According to PBEsol, Ta5Mo3 (P4/mmm) (remark: doubtful: it relaxed to a cell whose proportions differ from the given one's by over 8%) has a bulk modulus of 233 GPa.

At the rVV10 level, C10H16N2O3S4 (C2/c) shows a lowest optical phonon frequency at Γ (imaginary shown as negative) of 33.18 cm^-1.